{"formula": "trigonal B2NSb", "sg": "#164", "xc": "r²SCAN", "remark": "doubtful: it includes the strain energy of another functional's geometry", "E_f [eV atom⁻¹]": 0.5}